First-principles data

HSE06+D3(BJ) predicts that HfZrSnS2Te3Se (space group Cm, No. 8) has a computed band gap of 0.00 eV.
r2SCAN+rVV10+SOC predicts that the (0001) face of iridium platinum antimonide (IrPt3Sb8) (space group R-3, No. 148) (11.2 Å slab) has a computed band gap of 0.00 eV.
r²SCAN gives the (100) face of Ti-Rh-Cu compound Ti6RhCu (space group I4/mmm, No. 139) (4.3 Å slab) a computed band gap of 0.00 eV.
HSE06 gives the (110) surface of BaPdCuGa2 (space group P4/nmm) (8.7 Å film) a computed band gap of 0.00 eV.
LDA predicts that a two-dimensional crystal of tantalum selenide (Ta5Se2) (space group I4/mmm, No. 139) (2-layer) has a computed band gap of 0.00 eV.
r2SCAN0 gives Sc2Se2Te (space group Cm, No. 8) a computed band gap of 1.90 eV.
HSE06 gives the (110) face of Sc-Hf-Cu-Ga compound ScHfCuGa (space group F-43m, No. 216) (9.2 Å slab) a computed band gap of 0.00 eV.
HISS gives CsAgTeCl6 (space group P312, No. 149) a computed band gap of 4.12 eV.
LDA gives a two-dimensional crystal of hafnium tin sulfide (HfSnS4) (space group Pmc21, No. 26) (3-layer) a computed band gap of 0.22 eV.
PBEsol gives a (100)-oriented ordered Hf0.5Ti0.5Ni surface (space group P21/m, No. 11) (4.7 Å slab) a computed band gap of 0.00 eV.
r²SCAN predicts that a (001) surface slab of Mo-Ru compound MoRu6 (around 12 Å thick, {210} surface in the parent cubic setting, substitutional Ni on the outermost Ru sites) has a computed band gap of 0.00 eV.
r2SCAN+rVV10 gives the (101) surface of SrNi4Ga2 (space group I4/mcm) (7.9 Å film) a computed band gap of 0.00 eV.
HSE06 predicts that the (001) surface of TaTi4C5 (space group I4/m) (6.5 Å film) has a computed band gap of 0.00 eV.
PBEsol gives the (100) surface of ScGeTaO6 (space group P42nm) (4.6 Å film) a computed band gap of 3.60 eV.
HSE06 gives the (10-10) face of yttrium ruthenium antimonide (Y6RuSb2) (space group P-62m, No. 189) (21.1 Å slab) a computed band gap of 0.00 eV.
HSE06 predicts that Ba2CaB2Se3S3 (space group P1) has a computed band gap of 2.86 eV.